Computed values

Formula	Symmetry	Case	Theory	Remark	Result
ordered Mg0.5Zn0.5Se	P-4m2	nitrogen interstitial, an ordered alloy	DD-RSH-CAM	a lower state may be missing; this method missed its lab check	(+/0) thermodynamic transition level above the valence band edge 1.36 eV; (+/0) thermodynamic transition level below the conduction band edge 2.40 eV; (0/-) thermodynamic transition level above the valence band edge 2.18 eV; (0/-) thermodynamic transition level below the conduction band edge 1.57 eV
monoclinic HfO2	P21/c	vacancy-barium pair (V_O–Ba_Hf), on the O site with 3 Hf neighbours at a mean 2.08 Å, net spin 1 μB at charge +1 and 0 μB at charge 0	HISS	one charge is never the lowest (negative U); this method missed its lab check	(+/0) thermodynamic transition level above the valence band edge 1.17 eV; (+/0) thermodynamic transition level below the conduction band edge 5.41 eV
Nb replacing one Pd atom in isolated 1L pentagonal PdSe2	-	-	dielectric-dependent range-separated hybrid r2SCAN	the same atoms are lower as another defect; such values missed their lab check	(0/-) thermodynamic transition level above the valence band edge 2.40 eV; (0/-) thermodynamic transition level below the conduction band edge 0.41 eV; position of the 0/-1 defect transition level relative to E_vac -3.90 eV; (-/2-) thermodynamic transition level above the valence band edge 2.97 eV; (-/2-) thermodynamic transition level below the conduction band edge -0.17 eV; position of the -1/-2 defect transition level relative to E_vac -3.33 eV
bixbyite In2O3	-	tin-nitrogen pair (Sn_In–N_O), in its lowest form at each charge	DD-r2SCAN	the pair may not be bound; its two charges lie on unlike sites or axes; not checked against measurements	(2+/+) thermodynamic transition level above the valence band edge 1.37 eV; dε(+2/+1)/dP, referenced to the VBM -6 meV/GPa; pressure dependence of the (+2/+1) level depth below EC, d(EC − ET)/dP 41 meV/GPa